Calculated properties

| Compound | Space group | System | Theory | Result |
|---|---|---|---|---|
| ordered Al0.5Ga3.5C3 | Pm, #6 | - | r2SCAN | mean distance from Al to its 4 nearest neighbours 2.038 Å; mean distance from Ga to its 4 nearest neighbours 2.116 Å |
| Pb3Se4Sn | Pmn21, #31 | Sb_Pb center (site 1 of 2), 1 in 12 | r2SCAN+rVV10+SOC | theoretical gap between filled and empty levels 0.000 eV |